Computed values

monoclinic ZnPb15S32 (space group C2) was studied in DFT-HSE06, where its net spin moment equals 0.0 μ_B/atom.
Within r2SCAN0, Sr2LaAlO5 (space group C2) is found to have a calculated energy gap of 6.4 eV.
Within DFT-HSE06, rhombohedral GaSc2ZnCuO6 (space group R3m) is found to have a calculated Eg (direct) of 3.82 eV.
CuAs2O4 (space group P42/mbc) was studied in r2SCAN+U, where its shear modulus G equals 18 GPa and its tensile modulus equals 46 GPa.
Within HSEsol, Sr2CaMg4Be2N6 (space group Cm) is found to have a calculated energy gap of 2.8 eV.
orthorhombic Pt4Y2LaBa (space group Pmmn) was studied in DFT-r2SCAN, where its K0 equals 67 GPa.
Cu3O4 (space group C2/m) was studied in r2SCAN+U, where its cell volume per atom equals 10 Å3/atom.
Within an estimate of Ce³⁺'s light (r2SCAN+U ΔSCF and a learned potential's force constants), perovskite YLaO3 is found to have a predicted Stokes shift ΔS of the Ce³⁺ activator of 0.34 eV and an estimated PL linewidth of each Ce(III) doublet component at T = 300 K of 229 meV.
Within DFT-r2SCAN, the (11-20) surface of La13Ir3O24 (space group R-3) is found to have a specific surface energy of 1.1 J/m^2.
Within r2SCAN+rVV10, tetragonal NbAu2AgTe4 (space group P-42m) is found to have a cell volume per atom of 31 Å3/atom.
Within DFT-r2SCAN, tetragonal Sn15MoGe16Si32 (space group P-4) is found to have a net spin moment of 0.0 μ_B/atom.
orthorhombic TiHfO4(100) (space group Pca21) (on: cation) was studied in DFT-r2SCAN (remark: with the H2O split), where its adsorption energy E_ads of H2O on a surface metal or metalloid cation equals -1.88 eV and its E_ads(H2O) − E_ads(NH3) on a metal or metalloid ion equals -0.27 eV.